DFT results

compound & space group & theory & remark & log moment slope with log volume & hydrostatic bulk modulus [GPa] \\
\hline
V$_{5}$CrMn$_{6}$ & #71 & r²SCAN & - & 1.45 & 90.3 \\
Sc$_{8}$CoAu$_{2}$ & #12 & r²SCAN & - & 0.67 & 76.8 \\
NbFe$_{8}$Al$_{3}$ & #156 & r²SCAN & - & 1.39 & 134 \\
GdPdHg & P-62m & r²SCAN & - & 0.08 & 91.5 \\
Ba$_{4}$P & #43 & r2SCAN+rVV10 & - & -0.54 & 13.1 \\
La$_{5}$Ag$_{3}$ & #123 & r²SCAN & - & 1.09 & 39.2 \\
Mn2Fe & I4/mmm & r²SCAN & - & 0.80 & 98.8 \\
YCoB$_{5}$O$_{10}$ & #14 & r2SCAN+U & - & -0.02 & 159 \\
VSb$_{3}$(PO$_{4}$)$_{4}$ & #6 & r2SCAN+U & - & 0.12 & 37.0 \\
Ca$_{3}$MgIr$_{3}$ & #63 & r²SCAN & - & 1.16 & 73.9 \\
Ti$_{8}$VGe$_{2}$ & #12 & r²SCAN & - & 3.50 & 113 \\
GdTe$_{2}$ & #129 & r2SCAN+rVV10 & - & 0.02 & 63.5 \\
VFeRh$_{2}$ & #123 & r²SCAN & - & 1.38 & 213 \\
Ba$_{6}$IrPt$_{2}$Au & #146 & r²SCAN & - & -1.17 & 27.3 \\
TaCo$_{3}$B$_{2}$ & #74 & r²SCAN & - & 4.99 & 287 \\
GaV2O4 & I41/amd & r2SCAN+U & - & 0.25 & 208 \\
BaCrF$_{7}$ & #14 & r2SCAN+U & - & 0.05 & 34.5 \\
MnFe14Al & Cmmm & r²SCAN & - & 0.64 & 158 \\
Mn$_{2}$Ni$_{3}$Pt$_{3}$ & #47 & r²SCAN & - & 0.62 & 197 \\
YFeNiSi$_{2}$ & #119 & r²SCAN & - & 2.26 & 128 \\
MnPd$_{3}$Ge$_{2}$ & #62 & r²SCAN & - & 0.42 & 138 \\
FeCuAl2 & Fm-3m & r²SCAN & - & 1.36 & 138 \\
Gd$_{4}$Co$_{3}$Ga$_{16}$ & #123 & r²SCAN & - & 0.10 & 94.4 \\
SmMn$_{4}$Co$_{8}$ & #139 & r²SCAN & 4f moments left out & 0.69 & 129 \\
HfFe$_{6}$Ge$_{6}$ & #191 & r²SCAN & - & 0.84 & 144 \\
Y$_{2}$FeSi$_{2}$ & #12 & r²SCAN & - & 1.01 & 92.2 \\
CoB & #141 & r²SCAN & - & 2.56 & 307 \\
MnCoPtAl & #216 & r²SCAN & - & 0.40 & 185 \\
monoclinic NiSbBO₅ & C2/c & r2SCAN+U & - & -0.03 & 156 \\
VNi$_{6}$Zn & #123 & r²SCAN & - & 2.93 & 217 \\
TaV$_{4}$Mn$_{5}$ & #123 & r²SCAN & - & 1.83 & 104 \\
V$_{2}$CrIr$_{2}$CuAl$_{2}$ & #115 & r²SCAN & - & 5.01 & 197 \\